At the PBE level, Rh3Lu5 in P6_3/mcm, No. 193 shows a magnetic moment per atom of 0.0 μ_B/atom.

At the PET-OMat, by classical dynamics level, bismuth uranate in P-3m1, No. 164 (element: O, temperature: 1200, vacancies: 2) shows a log₁₀ D*(O) (value or upper bound, 1200 K, 2% O vacancies, uMLIP MD) of -5.35 cm²/s, a log₁₀ of the MD-simulated 1200 K O ionic conductivity σ (O vacancy fraction 2%, universal MLIP, may be an upper limit) of 0.61 S/cm and an activation energy for O diffusion with 2% O vacancies from MD with a universal potential of 0.35 eV.

At the PBE level, H in Rh with 8000 ppm of Cu impurities (+0.7 GPa, 145 °C) (remark: positive pressure is hydrostatic tension) shows a binding energy of the trapping center of 0.0545 eV.

At the r2SCAN level, TiN: the TiN(001) surface with 3 Al added and 1 N removed, structure 70831b shows an energy difference ΔE with respect to the starting configuration of -0.34 eV.

At the PBEsol level, the Os/Co3/Ag1 stack under +0.5% strain shows a strain energy of the magnetic and capping layers of 2.31 J m⁻².

At the BEEF-vdW level, Zr2HSe in P3m1, No. 156 shows a volumetric mass density of 6.39 g/cm^3 and a DOS(E_F) of 0.67 per eV per atom.

At the r2SCAN level, CdNd4S5F4 in P4/nmm, No. 129 (remark: 4f levels left out) shows a calculated lowest direct bandgap of 1.51 eV.

At the r2SCAN with broken-symmetry determinants level, OV⁰ in 3C-SiC with side C and back C at (+2, +2, −2)% strain shows a singlet energy relative to the triplet of 0.064 eV.

At the VASP (PBE+U) level, an impurity atom of magnesium in the GaN lattice shows a log10 of the hole-capture rate coefficient of -4.39 cm³/s and an E_em of 2.70 eV.

According to r2SCAN, Cs2BiF5 in P-1 has a formation energy of -2.8 eV/atom.

At the r2SCAN+rVV10 level, Al2Zn2S5 in C2, No. 5 shows a volume of 20 Å^3/atom.

According to r2SCAN+rVV10, strontium magnesium pyrophosphate in C2/c, No. 15 has a volumetric mass density of 3.10 g/cm^3, an energy relative to competing phases of 80 meV per atom and a crystal binding energy relative to isolated atoms of 5.67 eV/atom.

At the band alignment in G0W0 (on r2SCAN's bands) level, a (02-21)-oriented surface of BiIO6 in R3, No. 146 shows a G0W0 ionization potential of 8.91 eV and an electron affinity χ of the lowest-energy surface from G_0W_0 of 6.21 eV.

According to our DFT code (r2SCAN), arsenic in the (001) face of silicon at +3 percent strain with the aluminum chemical potential set to Δμ = −0.9 eV has an excess surface free energy per unit area of 1.41 J m⁻², a potential for clearing of -0.350 eV, a distance to the nearest phase transition of 0.55 eV and a segregation energy ΔE_seg of -1.44 eV.

At the r2SCAN level, ScGa5B6O18 in P-3, No. 147 shows a magnetic moment per atom of 0.0 μ_B/atom.

At the r2SCAN+rVV10 level, K2PbF6 in P-3m1 shows a formation energy of -2.7 eV/atom.

At the r2SCAN level, In2O3: In2O3 with 4 O added, in charge state −2, structure 5d70bd shows an energy difference ΔE with respect to the starting configuration of -0.14 eV.

At the r2SCAN+U level, MnNa2TeO6 in R3, No. 146 (remark: the magnetic order is undecided) shows a magnetic moment per atom of 0.3 μ_B/atom.

At the r2SCAN level, Ta3ErS6 in P6_322, No. 182 shows a volumetric mass density of 7.59 g/cm^3 and an energy relative to competing phases of -66 meV per atom.

According to PBE-D3(BJ), LAU-type SiO2 (245 K, 3 bar) has an energy with respect to the quartz polymorph of 11.5 kJ/mol per T.

At the r2SCAN level, GaUSi in Imma, No. 74 shows a maximum local moment m_max of 2.44 Bohr magnetons, a spontaneous magnetization of 0.00 T, an abs(P(E_F)) of 0.0 % and a lowest energy among non-FM spin configurations, referenced to FM of -18.2 meV per magnetic atom.

According to HSE06, RbLiSe in P4/nmm has a calculated energy gap of 3.4 eV.

According to r2SCAN, Sn3CuRu2Ta3 in Cc, No. 9 has a volume of 19 Å^3/atom.

At the r2SCAN level, Co2Ni3Al4 in I4/mmm shows a calculated energy gap of 0.0 eV.

At the r2SCAN level, Cu7La4Sr3O21 in R3, No. 146 shows a volumetric mass density of 6.73 g/cm^3, an energy relative to competing phases of 35 meV per atom, a crystal binding energy relative to isolated atoms of 5.06 eV/atom and a DOS(E_F) of 0.22 per eV per atom.

At the PBE level, Al4MgBa2Si in Pmmn, No. 59 shows a formation energy of -0.3 eV/atom.

According to r2SCAN+U, scaled to measurement, MgCa2TeO6 in P-1, No. 2 has a photoluminescence (PL) emission energy of divalent manganese from r2SCAN with a Hubbard U correction of 2.16 eV.

At the DFT code (PBEsol) level, HfO2: monoclinic HfO2 with 1 C and 2 N added, and 2 O removed, structure 1ce7e3 shows an energy difference ΔE with respect to the starting configuration of -1.39 eV.

At the r2SCAN level, BiMgBaF in P4/nmm, No. 129 shows a volumetric mass density of 6.00 g/cm^3, an energy relative to competing phases of -20 meV per atom and a crystal binding energy relative to isolated atoms of 3.83 eV/atom.

At the r2SCAN+rVV10 level, Ag2CeBa2S5 in C2/m, No. 12 shows a formation energy of -1.7 eV/atom.

At the r2SCAN level, AlRu2Y2 in C2/c, No. 15 shows a formation energy of -0.5 eV/atom.

At the r2SCAN level, IrLuB4 in Cmmm, No. 65 shows a formation energy of -0.7 eV/atom.